Computed values

formula & space group & functional & result & observed \\
\hline
LiMoSe2 & P-1 & r²SCAN, averaged at 300 K & average effective mass of holes 3.35 m_0 & - \\
LiSi6S & R-3m & r²SCAN+rVV10, without spin-orbit coupling, averaged at 300 K & average effective mass of holes 0.46 m_0 & - \\
GaSeBr & P63mc & a calculation of effective masses (r²SCAN on HSE06+D3's structure, without spin-orbit coupling) & average effective mass of holes 2.02 m_0; conduction-band density of states effective mass 0.20 m_0; lightest principal electron mass 0.16 m_0; m*e along the heaviest axis 0.37 m_0; vertical energy gap from the conduction band edge to the next band up 0.68 eV; hole DOS mass 3.53 m_0 & - \\
B-β caesium tin iodide & - & r²SCAN+rVV10, averaged at 300 K & average effective mass of holes 0.08 m_0 & - \\
Bi2S2IBr & Pmc21 & r²SCAN, averaged at 300 K & average effective mass of holes 1.44 m_0 & - \\
AuCrSe4 & P2/m & r²SCAN, averaged at 300 K & average effective mass of holes 0.54 m_0 & - \\
cubic indium monophosphide & F-43m & a calculation of effective masses (r²SCAN on HSE06's structure, without spin-orbit coupling) & average effective mass of holes 0.48 m_0; conduction-band density of states effective mass 0.08 m_0; lightest principal electron mass 0.08 m_0; m*e along the heaviest axis 0.08 m_0; vertical energy gap from the conduction band edge to the next band up 3.38 eV; hole DOS mass 1.48 m_0 & hole mass 0.56 m_e (300 K), electron mass 0.075 m_e (300 K) \\
α-trimagnesium diantimonide & - & r²SCAN+rVV10, averaged at 300 K & average effective mass of holes 0.29 m_0 & hole mass 0.57 m_e (hexagonal, density-of-states) \\
Ta2NbN3S3 & P-1 & r²SCAN, averaged at 300 K & average effective mass of holes 0.29 m_0 & - \\
Al2Te5 & C2/m & r²SCAN+rVV10, averaged at 300 K & average effective mass of holes 0.51 m_0 & - \\
AsSeI & P212121 & r²SCAN+rVV10, averaged at 300 K & average effective mass of holes 1.657 m_0 & - \\
RbLaCd3Se5 & P3m1 & r²SCAN+rVV10, averaged at 300 K & average effective mass of holes 1.32 m_0 & - \\